rhombohedral Br6NaRh [R-3]; WC; average DOS within approximately ±0.2 eV of the Fermi level: 0.846 states/eV per atom; VRH shear modulus G: 7.40 GPa; Hill-averaged Young's modulus: 20.08 GPa; elastic tensor component C11: 36.13 GPa; elastic tensor component C12: 17.01 GPa; elastic tensor component C13: 14.64 GPa